At the r2SCAN on HSE06 geometries level, the Zn-F pair (Zn_Ga–F_i) in alpha-GaN (charge -1, spin 1/2, about Cs symmetry, nucleus: Ga with 4 N at 1.95 to 1.96 Å, 2.68 Å from the atom with the most spin) (remark: the isotropic part lacks core polarization; in a test radical the isotropic part was over 25% off the all-electron value) shows a ⁶⁹Ga isotropic hyperfine coupling of -27.8 MHz and an axial hyperfine coupling constant b of ⁶⁹Ga (with A∥ = a + 2b) of 0.67 MHz.